DFT results

Within DFT (r2SCAN), ordered Hg₀.₃Zn₀.₇SiAs₂ [C2] is found to have a shear modulus of 44 GPa and a Young's modulus (Y) of 110 GPa.

Within DFT-PBEsol, TiWN₃ [Cmcm] is found to have a shear modulus of 155 GPa and a Young's modulus (Y) of 397 GPa.

ScTi₂N₃ [I4/mmm] was studied in DFT (r2SCAN), where its shear modulus equals 190 GPa and its Young's modulus (Y) equals 460 GPa.

Y6RhSe5 [C2/m] was studied in DFT (r2SCAN), where its shear modulus equals 41 GPa and its Young's modulus (Y) equals 101 GPa.

Within DFT (r2SCAN), Zr₄Rh₂B₁₁ [R3̄m] is found to have a shear modulus of 159 GPa and a Young's modulus (Y) of 394 GPa.

Within DFT (r2SCAN), CuCr₂As₂S₄ [P3m1] is found to have a shear modulus of 30 GPa and a Young's modulus (Y) of 75 GPa.

Fe₅Rh₄Al [Amm2] was studied in DFT (r2SCAN), where its shear modulus equals 109 GPa and its Young's modulus (Y) equals 278 GPa.

Ti₂Au₂C [R3̄m] was studied in DFT (r2SCAN), where its shear modulus equals 58 GPa and its Young's modulus (Y) equals 154 GPa.

Within r²SCAN+rVV10, In6AsP5 [P3m1] is found to have a shear modulus of 32 GPa and a Young's modulus (Y) of 84 GPa.

Within r²SCAN+D4, Ti₂Sb₃S₄ [P2₁/m] is found to have a shear modulus of 14 GPa and a Young's modulus (Y) of 36 GPa.

ordered ZrVGe₀.₇₅Si₀.₂₅ [Pm] was studied in DFT (r2SCAN), where its shear modulus equals 93 GPa and its Young's modulus (Y) equals 228 GPa.

Ca₃V₂O₈ [R3̄c] was studied in DFT (r2SCAN), where its shear modulus equals 36 GPa and its Young's modulus (Y) equals 96 GPa.

Within DFT (r2SCAN), Al₂Ge₂O₇ [P1̄] is found to have a shear modulus of 138 GPa and a Young's modulus (Y) of 347 GPa.

Within DFT (r2SCAN), hexagonal RbZnF3 [P63/mmc] is found to have a shear modulus of 31 GPa and a Young's modulus (Y) of 81 GPa.

CdF₂·H₂O [P2₁] was studied in r²SCAN+rVV10, where its shear modulus equals 18 GPa and its Young's modulus (Y) equals 48 GPa.

Within DFT (r2SCAN), Sc2BrF5 [P4/mmm] is found to have a shear modulus of 37 GPa and a Young's modulus (Y) of 96 GPa.

Within DFT-PBEsol, WRu₂Zn [Fm3̄m] is found to have a shear modulus of 120 GPa and a Young's modulus (Y) of 316 GPa.

CsBe₅Hf₆AsTe₆ [P6̄2m] was studied in r²SCAN+rVV10, where its shear modulus equals 16 GPa and its Young's modulus (Y) equals 41 GPa.

ordered Zn₂Ga₀.₅Al₀.₅AsSe₂ [Pm] was studied in DFT (r2SCAN), where its shear modulus equals 35 GPa and its Young's modulus (Y) equals 89 GPa.

VSbO5 [Pnma] was studied in r²SCAN+U+rVV10, where its shear modulus equals 42 GPa and its Young's modulus (Y) equals 104 GPa.

Within DFT (r2SCAN), GdCu18In9Ga8O36 [P3m1] is found to have a shear modulus of 45 GPa and a Young's modulus (Y) of 123 GPa.

Within r²SCAN+U, ordered MgHf₀.₅Ti₀.₅O₃ [Ibca] is found to have a shear modulus of 92 GPa and a Young's modulus (Y) of 234 GPa.

V₂Si₄O₁₃ [C2] was studied in r²SCAN+U, where its shear modulus equals 13 GPa and its Young's modulus (Y) equals 34 GPa.

Within DFT (LDA), BaAl₂As₂ [P6₃/mmc] is found to have a shear modulus of 37 GPa and a Young's modulus (Y) of 91 GPa.